Computed values

Formula	Case	Theory	Remark	Reactant adsorption energy (negative if bound) [eV]	Reaction energy ΔE, separated reactants → separated products [eV]	Energy of reaction from isolated reactants to adsorbed products, before any product desorbs [eV]	Energy required to desorb the gaseous product [eV]
H-covered Si(110)	reaction SiHCl3(g) + H* → SiHCl2* + HCl(g) (exchange with a surface group; the two bonds swap partners) at a surface Si atom, 1.25 nm² cell	r2SCAN+rVV10	not checked against measurements	-0.27	0.82	0.59	0.23